formula; space group; case; theory; remark; ionization potential [eV]
BeZn2Se2Te(11-20) slab; P3m1; thickness t = 4.0 Å; PBEsol; -; 5.77
Cd2Hg3STe4(010) slab; Cm; thickness t = 4.5 Å; r²SCAN; -; 5.48
W5S7Se3; -; S-site Te (Te_S) (site 3 of 7) in a sheet, 1-in-14 replacement; LDA; doubtful; 5.67
wurtzite InN(10-10) slab; -; thickness t = 9.2 Å; r²SCAN; -; 5.22
La2PbI2; P-3m1; 2D slab, 2-layer slab; rVV10; -; 4.45
SiGeO4; Cmmm; (010) surface, 9.2 Å film; HSE06@PBE; -; 8.87
CsSnF3(010) slab; Pnma; thickness t = 9.0 Å; HSE06; -; 5.92
PbBiO2F; P21/m; (010) surface, 7.7 Å film; r2SCAN+rVV10; -; 5.21